Calculated properties

Ta4FePt (P4/mcc), (101) surface, 5.9 Å film by EAM (force field) => surface energy γ 2.22 J m-2